{"formula": "an N dangling bond (backed by three Ga) near the interface of SiO2 on the polar faces of GaN", "case": "1.0 Å into the GaN from interface 2, the N face, (000-1), of GaN against SiO2, total charge 0, reaction: N• + H2 → N-H + H", "xc": "r2SCAN", "remark": "one path at one site in one model; not checked against measurements", "transition-state energy, ETS, with the bare neutral dangling bond and H2 in the gas phase as the energy zero [eV]": 1.09, "total-energy change from separated reactants to separated products [eV]": 0.06}
{"formula": "bare m-ZrO2(-111) surface", "case": "N atom (in C6H18N3Zr; bonded to 2 C and Zr, and to Zr of the surface; N-C 1.46 to 1.47 Å, N-Zr 2.24 Å, N-surface Zr 2.32 Å) of reacted Zr(NMe2)4 (split into C6H18N3Zr (on O and Zr) and C2H6N (on Zr)), areal coverage of 0.75 per square nanometer", "xc": "HSE06 ΔSCF on r²SCAN+rVV10 geometries", "remark": "not checked against measurements; other products may be lower", "binding-energy shift of the N 1s photoelectron peak relative to the N site bonded to 2 C and Zr in the gas-phase TDMAZ precursor [eV]": 0.42}
{"formula": "aqueous-phase silicon–nitrogen bond hydrolysis assisted by H3PO4 in silicon nitride modeled as the Si(OH)2F-NHSiH3 cluster", "case": "3 additional explicit water molecules, 1 M etchant, associative mechanism", "xc": "ωB97M-V/SMD//B3LYP-D4", "remark": "this method missed its lab check", "third-intermediate (adduct) electronic energy relative to the reactants at infinite separation [kJ mol⁻¹]": -69.7, "TS4 electronic energy relative to infinitely separated reactants (Si-N bond scission) [kJ mol⁻¹]": -46.5, "electronic energy of the product complex relative to the isolated reactants [kJ mol⁻¹]": -101.8}
{"formula": "amorphous SiO2 surface bearing 4.1 OH groups per nm²", "case": "methoxo(methyl)bis(methylcyclopentadienyl)hafnium adsorbed on a full inhibitor layer of acetic acid (bound by AcOH + OH* → C2H3O2* + H2O; 3.4 per nm²), supercell area 1.45 nm², p_gas = 10 Pa", "xc": "transition-state theory on r²SCAN+rVV10", "remark": "not checked against measurements; one patch of a glass that a learned potential made; the slab has a lower form; with estimated vibrations", "log₁₀ of the equilibrium fractional surface coverage of the undissociated molecule at 250 °C, reactions excluded": -7.4}
{"formula": "bixbyite In2O3", "sg": "Ia-3", "case": "Sn on In's site next to a vacancy of In, charge -2, on the In site with 6 O at 2.18 Å and the In site with 6 O at 2.13 to 2.23 Å, atom: O with 3 In at 2.04 to 2.12 Å, 2.5 Å from the defect", "xc": "HSE06 ΔSCF on r²SCAN geometries", "remark": "such values missed their lab check", "O 1s XPS chemical shift relative to the defect-free host [eV]": -1.55}
{"formula": "RhAl(110) slab with one Cl atom substituted at the Rh site 2.3 Å below its Al/Rh-terminated surface", "xc": "r²SCAN+rVV10 on rescaled rev-vdW-DF2 geometries", "remark": "the same calculation in rev-vdW-DF2 missed its lab check on pure metals; metastable, as the impurity lies over 1 eV lower away from the site", "E_f(Cl_Rh) vs. HCl(g) − 0.5 H2(g) and solid Rh [eV]": 4.90, "E_seg (vs. equivalent site 4.3 Å deep, negative when this site is preferred) [eV]": -1.07}
{"formula": "dissociation of CHC* into CH* and C* on Si-terminated RhSi(011) (MnP structure, lattice parameters b < a < c)", "xc": "r²SCAN+rVV10//rev-vdW-DF2", "remark": "the same calculation in rev-vdW-DF2 missed its lab check", "forward barrier Ea,fwd, referenced to the adsorbed reactant [eV]": 2.96}
{"formula": "gas-phase ion-pair formation e⁻ + MoO2Cl(NEtMe) → MoO2(NEtMe)⁺ + Cl⁻ + e⁻", "xc": "r²SCAN-D4//ωB97X-D3(BJ)", "remark": "not checked against measurements", "reaction threshold energy from thermochemistry at 0 K [eV]": 8.67}
{"formula": "gaseous SiPh(OMe)", "case": "name: methoxo(phenyl)silicon", "xc": "ωB97M-V//ωB97X-D3(BJ)", "Si 3p weight in the hole orbital created by vertical ionization [%]": 40, "Si 3s weight in the hole orbital created by vertical ionization [%]": 26, "C 2p weight in the hole orbital created by vertical ionization [%]": 16, "O 2p weight in the hole orbital created by vertical ionization [%]": 9, "rms radius of the hole orbital for vertical ionization [Å]": 1.8}
{"formula": "F_O in low-density a-InGaZnO4 (5.24 g/cm³)", "case": "where the host O had one 1.82 Å bond to Ga and two bonds to In of 2.15 and 2.19 Å", "xc": "HSE06 (relaxed in HSE06)", "remark": "a learned potential made the glass; not checked against measurements; one site in one model", "O vacancy filling energy relative to ½F2 (q = 0 empty, q = +1 filled, EF at the CBM, negative if exothermic) [eV]": -4.65, "O vacancy filling energy relative to ½F2 (q = +2 empty, q = +1 filled, EF at the CBM, negative if exothermic) [eV]": -5.66}
{"formula": "the gas-phase ion-pair formation e⁻ + TeO2(OH) → TeO2⁺ + OH⁻ + e⁻", "xc": "r²SCAN-D4//ωB97X-D3(BJ)", "remark": "not checked against measurements", "reaction threshold energy from thermochemistry at 0 K [eV]": 10.65}
{"formula": "solid Y(C9H19N2)(C5Me5)2 (C9H19N2 has SMILES CCC(=NC(C)C)[N-]C(C)C)", "case": "crystalline molecular solid, P21/c symmetry, primitive-cell Z = 4", "xc": "r²SCAN+rVV10//rev-vdW-DF2", "remark": "the same calculation in rev-vdW-DF2 missed its lab check on differences between like compounds", "ΔE_sub (static, no vibrations) [kJ mol⁻¹]": 156.6, "enthalpy of sublimation at 298 K, estimated as the static sublimation energy minus 2RT [kJ mol⁻¹]": 151.7}